Calculated properties

Calculations on ZnAuBa2 (R3m, no. 160) with r2SCAN+rVV10 yield an elastic constant (C11) of 37.8 GPa, an elastic constant (C12) of 25.6 GPa, an elastic constant (C13) of 8.4 GPa, an elastic constant (C33) of 18.7 GPa, an elastic constant (C44) of 3.9 GPa and an elastic constant (C14) of 1.8 GPa.
With r2SCAN+rVV10, we obtain for Ba3Li4Sb4 (Immm, no. 71) an elastic constant (C44) of 19.0 GPa, an elastic constant (C55) of 29.3 GPa and an elastic constant (C66) of 35.9 GPa.
Calculations on Ca8Fe5Al3O20 (P1) with r2SCAN+U yield an elastic constant (C24) of -6.9 GPa, an elastic constant (C25) of -0.2 GPa, an elastic constant (C26) of 0.7 GPa, an elastic constant (C34) of 4.7 GPa, an elastic constant (C35) of 0.6 GPa and an elastic constant (C36) of 0.6 GPa.
With r2SCAN+rVV10, we obtain for SnGe3S4 (Pm) an elastic constant (C44) of 25.9 GPa, an elastic constant (C55) of 22.3 GPa, an elastic constant (C66) of 41.0 GPa, an elastic constant (C15) of -1.0 GPa, an elastic constant (C25) of 1.2 GPa and an elastic constant (C35) of 1.1 GPa.
Calculations on SnPd8Fe2 (C2/m, no. 12) with r²SCAN yield an elastic constant (C44) of 69.4 GPa, an elastic constant (C55) of 34.8 GPa, an elastic constant (C66) of 74.5 GPa, an elastic constant (C15) of -19.1 GPa, an elastic constant (C25) of 5.6 GPa and an elastic constant (C35) of 13.3 GPa.
With r²SCAN, we obtain for Sc3SiSe2 (C2/c, no. 15) an elastic constant (C11) of 151 GPa, an elastic constant (C12) of 42.5 GPa, an elastic constant (C13) of 53.2 GPa, an elastic constant (C22) of 161 GPa, an elastic constant (C23) of 54.8 GPa and an elastic constant (C33) of 144 GPa.
With r2SCAN+rVV10, we obtain for InPdTe4 (C2/m, no. 12) an elastic constant (C44) of 30.3 GPa, an elastic constant (C55) of 24.5 GPa, an elastic constant (C66) of 15.0 GPa, an elastic constant (C15) of -16.7 GPa, an elastic constant (C25) of 3.6 GPa and an elastic constant (C35) of -13.2 GPa.
With r²SCAN, we obtain for Ir3Ni13 (Amm2, no. 38) an elastic constant (C44) of 155 GPa, an elastic constant (C55) of 143 GPa and an elastic constant (C66) of 147 GPa.
Calculations on FeSe2 (Pa-3, no. 205) with r²SCAN yield an elastic constant (C11) of 308 GPa, an elastic constant (C12) of 32.0 GPa and an elastic constant (C44) of 91.7 GPa.
Calculations on GaAgPdMg (F-43m, no. 216) with r²SCAN yield an elastic constant (C11) of 127 GPa, an elastic constant (C12) of 101 GPa and an elastic constant (C44) of 59.4 GPa.
Calculations on MnS2O6F2 (P-3) with r2SCAN+U+rVV10 yield an elastic constant (C15) of -0.3 GPa.
Calculations on RhCo5Ti6 (Immm, no. 71) with r²SCAN yield an elastic constant (C11) of 284 GPa, an elastic constant (C12) of 114 GPa, an elastic constant (C13) of 109 GPa, an elastic constant (C22) of 276 GPa, an elastic constant (C23) of 113 GPa and an elastic constant (C33) of 282 GPa.
Calculations on Ti2AlO4 (I-4, no. 82) with r2SCAN+U (remark: elastically unstable) yield an elastic constant (C11) of 322 GPa, an elastic constant (C12) of 146 GPa, an elastic constant (C13) of 140 GPa, an elastic constant (C33) of 292 GPa, an elastic constant (C44) of 23.0 GPa and an elastic constant (C66) of 95.0 GPa.
With r²SCAN, we obtain for AlCoCuSe4 (P4122, no. 91) an elastic constant (C11) of 129 GPa, an elastic constant (C12) of 68.6 GPa, an elastic constant (C13) of 67.2 GPa, an elastic constant (C33) of 127 GPa, an elastic constant (C44) of 32.7 GPa and an elastic constant (C66) of 30.2 GPa.
With r²SCAN, we obtain for OsLaSi3 (I4mm, no. 107) an elastic constant (C11) of 213 GPa, an elastic constant (C12) of 64.7 GPa, an elastic constant (C13) of 82.1 GPa, an elastic constant (C33) of 224 GPa, an elastic constant (C44) of 68.9 GPa and an elastic constant (C66) of 69.5 GPa.
Calculations on AgCuS (Cmcm) with r²SCAN yield an elastic constant (C44) of 6.5 GPa, an elastic constant (C55) of 15.1 GPa and an elastic constant (C66) of 20.9 GPa.